First-principles data

Compound, Case, Theory, Net moment [μB/atom], measured
L21 TaCo2Al, -2.25% biaxial strain in the (001) plane, optB88-vdW, 0.36, "unstrained TaCo2Al (L2_1, Fm-3m): saturation moment per atom 0.375 μB"